Calculated properties

[M11] Li4SrAs2 (No. 166): calculated direct gap Eg,dir = 6.232 eV